* gas-phase protolysis CuCl + CH3CH(CH3)OH → Cu(CH3CH(CH3)O) + HCl: CCSD(T)//ωB97X-D3(BJ) (remark: the same calculation in ωB97M-V missed its lab check on transition metals' reaction enthalpies) enthalpy change of the reaction at 298 K 112.3 kJ/mol
* aqueous Ga–Sb oxidation reaction between Br$_{2}$ and the GaCl$_{2}$(H$_{2}$O)–SbH$_{2}$ molecular cluster model of GaSb, 3 more waters included explicitly, 1 mol dm⁻³ etchant, oxidation proceeds stepwise: r2SCAN-D4/SMD//B3LYP-D4 (remark: this method missed its lab check; no saddle was found, so a constrained structure stands in for it; in ωB97M-V/SMD it lies below a neighboring minimum, so is no barrier from that side; includes the metal's uptake of water; the metal may hold too few waters) Gibbs energy of the first transition state relative to the separated reactants (Sb-Br forms and Br-Br breaks, 25 °C) 9.1 kJ/mol
* gas-phase reaction Si(OMe)3(SH) → Si(OMe)3 + SH: a collision-limit estimate on ωB97M-V//PBE0-D3(BJ) (remark: not checked against measurements) maximum possible log10 k∞ at 200 °C, k∞ in s⁻¹ -27.9, maximum possible log10 k∞ at 300 °C, k∞ in s⁻¹ -19.9, maximum possible log10 k∞ at 400 °C, k∞ in s⁻¹ -14.3
* bixbyite In2O3 (space group Ia-3), Ca on In's site, charge 0, spin 1/2, on the In site with 6 O at a mean 2.18 Å, about C1 symmetry, nucleus: O with 4 In at 2.13 to 2.29 Å, 2.73 Å from the atom with the most spin: DD-PBE0 on HSE06 geometries (remark: a lower, rearranged state exists) ¹⁷O A$_{iso}$ -11.1 MHz, ¹⁷O anisotropic hfi parameter (A∥ − a)/2 -16.3 MHz, quadrupolar coupling constant χ of oxygen-17 -1.68 MHz, N↑ − N↓ in the atom's Voronoi cell 0.092 electrons